First-principles data

r²SCAN+D4 run on Hg3PtO2Br2 (C2/c) finished: formation energy = -0.40 eV per atom
DFT (PBE) run on Na2B2S5 (C2/c, No. 15) finished: shear modulus = 2.4 GPa, Young's modulus = 7 GPa
r²SCAN+U+rVV10 run on InCrCl3 (Cc) finished: density = 3.66 g/cm³, energy above competing phases = 16 meV/atom
DFT (PBE) run on Ag2BaTe2 (Pnma, No. 62) finished: formation energy = -0.80 eV per atom